First-principles data

| compound | symmetry | functional | mh (∥ ab) [m_0] | m*h,∥c [m_0] |
|---|---|---|---|---|
| rhombohedral ordered Hg₀.₅Zn₀.₅Te | R3m, No. 160 | r²SCAN+rVV10 | 0.31 | 1.2 |